Computed values

formula	symmetry	case	theory	remark	result	experiment
Mg₈Au₃Sn₂	Cmmm, No. 65	-	MACE-MPA-0 (machine-learned potential)	-	bulk modulus B 46 GPa	-
V₄AlC₂	Cmcm, No. 63	point defect Se_C, 1 in 12	GAM	doubtful: it includes the strain energy of another functional's geometry	energy of substitution 2.6 eV	-
MgCd₃Te₄	Pmm2, No. 25	point defect Mn_Cd (site 1 of 2), 1 in 12	MACE-MPA-0+D3(BJ) (machine-learned potential)	-	energy of substitution 0.5 eV	-
IrRh₂Al₃	P4/mmm, No. 123	(101) facet, 11.3 Å film	DFT-PBEsol	-	near-Fermi-level density of states (DOS, window half-width ≈ 0.2 eV) 0.309 states/eV per atom	-
CsNbCl₆	R3̄m, No. 166	point defect W_Nb, 1 in 4	PBEsol+SOC	-	total spin moment ms of the cell 0.989 Bohr magnetons; largest local magnetic moment (spin contribution) 0.682 Bohr magnetons; largest magnitude of the atomic orbital moment μL 0.551 Bohr magnetons	-
Ti₂Ge	I4/mcm, No. 140	point defect Al_Ge, 1 in 8	TM	doubtful: it includes the strain energy of another functional's geometry	energy of substitution 1.4 eV	-
Yb₆O₆SeS₂	P3̄1m, No. 162	-	DFT-r2SCAN	-	conduction-band effective mass 0.52 m0	-
TiPtPdAu	I4̄m2, No. 119	(100) facet, 5.9 Å film	DFT-PBEsol	-	near-Fermi-level density of states (DOS, window half-width ≈ 0.2 eV) 0.970 states/eV per atom	-
La₅InSe₄	I4/m, No. 87	-	PET-OMat-S (machine-learned potential)	-	bulk modulus B 56 GPa	-
LaCuNiGe₂	P4/nmm, No. 129	(100) facet, 8.4 Å film	vdW-DF2	-	work function Φ 4.2 eV	-
Rb₂CaCl₂I₂	I4/mmm, No. 139	(100) facet, 5.3 Å film	DFT-r2SCAN	-	surface energy 0.2 J m-2	-
Ta₂CN	Cmc2₁, No. 36	-	PET-OMat-S (machine-learned potential)	-	atomic volume 11 Å3/atom	-
SrRu2O6	P-31m	-	DFT-r2SCAN	-	bulk modulus B 104 GPa	-
Pt₅Cu	P4/mmm, No. 123	(110) facet, 3.9 Å film	r2SCAN+SOC	doubtful: it includes the strain energy of another functional's geometry	surface energy 2.1 J m-2	-
Mg₈ScPt₆	R3̄, No. 148	(101̄1) facet, 12.3 Å film	r2SCAN+SOC	doubtful: it includes the strain energy of another functional's geometry	surface energy 1.3 J m-2	-
La₃Pd	Cmcm, No. 63	point defect V_La× (15-fold site), 24-atom cell	r2SCAN+SOC	-	near-Fermi-level density of states (DOS, window half-width ≈ 0.4 eV) 1.285 states/eV per atom	-
Hf₂Sn₂S₃Se₅	P3m1, No. 156	point defect Hfᵢ×, 36-atom cell, from the pure elements	PET-OMat-S+D3(BJ) (machine-learned potential)	-	defect formation energy -2.7 eV	-
Zn₂SeTe	P3m1, No. 156	point defect In_Zn (next to 1 Se and 3 Te), 1 in 18	DFT-PBEsol	-	computed maximum gap around the Fermi energy 0.447 eV; computed ε(lowest unoccupied) − ε(highest occupied) 0.000 eV	undoped ZnSe0.5Te0.5 (alloy, F-43m): band gap = 2.3 eV
Rb3ZnH5	I4/mcm	Sb substituting for Zn, 1 in 4	vdW-DF-C09	-	total spin moment ms of the cell 1 Bohr magnetons; largest local magnetic moment (spin contribution) 0.356 Bohr magnetons	-
thortveitite-type Mn2P2O7	C2/m	Au substituting for Mn, 1 in 8	r2SCAN+rVV10	not the ground state; doubtful: the moment doesn't fit the electron count, so bands are partly filled on this k-mesh	total spin moment ms of the cell 35.66 Bohr magnetons; largest local magnetic moment (spin contribution) 4.403 Bohr magnetons	-
Sn₃Si₅C₄Ge₄	Cm, No. 8	-	DFT-r2SCAN	-	avg. distance from Si to its 2 NNs 1.938 Å; avg. distance from Sn to its 2 NNs 2.260 Å	-
Ge₅Si₂C	Cmm2, No. 35	-	DFT-r2SCAN	doubtful	near-Fermi-level density of states (DOS, window half-width ≈ 0.4 eV) 0.065 states/eV per atom	-
TlTaF₆	R3̄, No. 148	-	DFT-PBEsol	-	length of lattice vector a 6.161 Å; lattice parameter c 16.66 Å	-
Al₃Ga₅P₂Sb₆	Pm, No. 6	-	PET-OMat-S (machine-learned potential)	-	vL (polycrystal) 4.459 km s⁻¹; shear sound speed (polycrystalline) 2.561 km s⁻¹; ΘD (elastic) 279.9 K	-
HfRu₂Si₂	I4/mmm, No. 139	-	r2SCAN-L	doubtful: it includes the strain energy of another functional's geometry	E_form -0.7 eV per atom	-
La₂Rh₃NiAs₄	P4̄m2, No. 115	-	DFT-r2SCAN	-	E_form -1.0 eV per atom	-
Zr3PdNiCuAl3	P-6	-	DFT-PBEsol	-	atomic volume 16 Å3/atom	-
Y₃AlC₃	Pmma, No. 51	point defect Ga_Al, 1 in 4	DFT (LDA)	doubtful: it includes the strain energy of another functional's geometry	energy of substitution -0.1 eV	-
CoPd₃Ni₄	I4/mmm, No. 139	-	DFT-HSE06	doubtful: it includes the strain energy of another functional's geometry	E_form -0.2 eV per atom	-
ThCr2Si2-type BaRu₂As₂	-	(101) facet, 7.8 Å film	DFT-PBEsol	-	work function Φ 4.2 eV	-
Au4Al	Cmmm	(010) surface, 4.9 Å film	DFT-r2SCAN	-	near-Fermi-level density of states (DOS, window half-width ≈ 0.2 eV) 0.291 states/eV per atom	-
rhombohedral As₂Te₃	-	point defect S_As, 1 in 14	r2SCAN+D3(BJ)	-	length of lattice vector a 4.082 Å; lattice parameter c 29.51 Å; mean dopant-site bond length (CN = 6) 3.156 Å; ΔV_atom/V_atom 1.340 %	-